r²SCAN+rVV10 gives the reaction Si-O + NH3 → Si-NH2 + H-O of one molecule with one Si-O bond in amorphous MgSiO3 (at one 1.65 Å bond picked for a low transition state, with the attacked Si bonded to 4 O, and the leaving O to 1 Si and 2 Mg at angles of 93° and 113° to the bond) (remark: a learned potential made the glass; other bonds change too; the highest of 2 saddles; rough, as the saddle's unstable mode wasn't resolved) a zero-point correction to the transition-state energy (relative to the free gas and the empty glass) of 0.11 eV.